We ran r²SCAN (VASP) on interstitial Li at the intrinsic stacking fault on (111) in aluminium nitride in F-43m (charge +1) and found that its Bader charge of Li (on the lowest site in the fault) is 0.8 e, its shortest Li-N distance (on the lowest site in the fault) is 1.909 Å, its Bader charge of Li (far from the fault) is 0.8 e and its shortest Li-N distance (far from the fault) is 1.859 Å.
We ran DD-PBE0 on HSE06 geometries on the complex formed by Sr incorporated on the Zr sublattice and Ta incorporated on the Zr sublattice in m-zirconium oxide (charge -2, spin 1/2, about C1 symmetry, nucleus: O with 1 Zr at 1.99 Å, 1 Ta at 2.00 Å and 1 Sr at 2.44 Å, 2.0 Å from the atom with the most spin) (remark: the sign means little, as η is near 1) and found that its quadrupole coupling eQVzz/h of ¹⁷O is -1.83 MHz.
When the gas-phase abstraction Ru(CH2CHCHCH2)(PhEt) + O → Ru(cyclo[C(CH2CH2)CHCHCHCHCH])(CH2CHCHCH2) + OH (PhEt: ethylbenzene) is calculated with r²SCAN-D4//ωB97X-D3(BJ) (ωB97X-V for some structures) (remark: the same calculation in ωB97M-V missed its lab check on activation energies; the saddle lies below the separated products), the activation enthalpy at 298 K (from separated reactants, triplet path) is -157.8 kJ/mol.
When an O atom (bonded to 1 In and 2 Ga; 3.44 Å from the defect) at interstitial H (charge -1; as H on metal; nearest metals Ga at 1.6 Å, Ga at 1.7 Å, Ga at 2.7 Å, Ga at 3.1 Å and Ga at 3.1 Å) in In-Ga-O in the amorphous phase (In:Ga at. ratio 1:5) is calculated with HSE06 on r²SCAN geometries (remark: such values missed their lab check; a learned potential made the glass; usually not the lowest form at this charge), the quadrupole coupling C_Q of ¹⁷O is 6.27 MHz.
We ran PBEsol on HSE06 geometries on the complex formed by a substitutional Se atom and H in an interstitial position in elemental silicon (charge 0, spin 1/2, about C3v symmetry, nucleus: Si with 4 Si at 2.35 to 2.36 Å, 3.76 Å from the atom with the most spin, mean of 6 alike) (remark: the cell is far too small for this state) and found that its net spin on the atom (in its Voronoi cell) is 0.014 electrons.
We ran r²SCAN with semicore states on an O atom (bonded to 2 In and 1 Ga at 1.83 to 2.17 Å) in In-Ga-O in the amorphous phase (In:Ga at. ratio 3:1) (defect-free, quenched sample 6) (remark: such values missed their lab check; a learned potential made the glass) and found that its quadrupole coupling C_Q of ¹⁷O is 4.98 MHz.
When the Si(GeH3)(OH)2-GeH3 + HO2⁻ reaction in aqueous solution (Si–Ge bond oxidation, SiGe cluster model) (2 further explicit waters, etchant at 1 mol/L, multistep oxidation) is calculated with PBE0-D3(BJ)/SMD//B3LYP-D4 (remark: this method missed its lab check; rough, as its top isn't a saddle; ωB97M-V's barriers for Ge and SiGe are far above those from measured etch rates), the Gibbs energy barrier at 25 °C (largest rise from the reactants or any minimum reached first) is 35.9 kJ/mol and the log10 of the Eyring rate per bond in s⁻¹ (25 °C, 1 mol/L of etchant) is 6.5.
When the band of the Al-O stretch of OH bonded to two Al (one mode per cell) at the reacting site after the step O-H* + SiMe3Cl → O-SiMe3* + HCl on hydroxyl-terminated α-Al2O3(0001) (15.3 μ-OH/nm²) (1.4 nm² cell) is calculated with r²SCAN+rVV10 (remark: not checked against measurements; the product may have lower forms; less sure, as it couples to atoms that were held), the infrared intensity (per cell, field normal to the surface) is 3.2 km/mol.
When an O atom (neighbours Ga at 1.86 Å (which has 4 O), Ga at 1.95 Å (6 O), In at 2.09 Å (6 O); 2.39 Å from the defect) at interstitial H (charge -1; as H on metal; nearest metals Ga at 1.5 Å, In at 2.0 Å, In at 2.8 Å, Ga at 3.1 Å and In at 3.5 Å) in In-Ga-O in the amorphous phase (In:Ga at. ratio 1:1) is calculated with LAK ΔSCF on r²SCAN geometries (remark: not checked against measurements; a learned potential made the glass; usually not the lowest form at this charge; without the cell's charged background, about 0.2 eV higher per unit of positive charge), the core-level O 1s binding-energy shift (relative to its element's mean in the defect-free film) is -0.69 eV.
When a near-interface Si dangling bond backed by three C, Al2O3 on 4H-SiC(0001) (0.8 Å into the 4H-SiC from interface 1, the Si face, (0001), of 4H-SiC against Al2O3, total charge 0, reaction: Si• + HCl → Si-Cl + H) is calculated with r²SCAN+rVV10 (remark: one path at one site in one model; the path dips below its end; not checked against measurements), the energy of the final state relative to the neutral dangling bond alone and HCl in the gas is -0.17 eV.
When an O atom (neighbours In at 2.08 Å (which has 5 O), In at 2.09 Å (5 O), In at 2.15 Å (5 O)) in amorphous In-Ga oxide (In:Ga = 1:2) (defect-free, quenched sample 3) is calculated with r²SCAN (remark: not checked against measurements; a learned potential made the glass), the initial-state O 1s binding-energy shift (relative to its element's mean in the defect-free film) is -0.41 eV.
When Pt on C's site in C in Fd-3m (charge -1, spin 3/2, about Td symmetry, nucleus: C with 4 C at 1.52 to 1.54 Å, 5.06 Å from the atom with the most spin, mean of 12 alike) is calculated with HSE, the isotropic ¹³C hyperfine coupling a is 1.64 MHz, the axial ¹³C hyperfine coupling b (A∥ = a + 2b) is 0.35 MHz, the net spin on the atom (in its Voronoi cell) is 0.006 electrons, the net s spin on the atom (in its PAW sphere) is 0.001 electrons and the net p spin on the atom (in its PAW sphere) is 0.004 electrons.